DFT results

tetragonal AlCu$_2$Ta (space group P4mm), Cd incorporated on the Al sublattice, site fraction 1/8
functional: AM05
density of states within about 0.4 eV of the Fermi energy: 0.422 states/eV per atom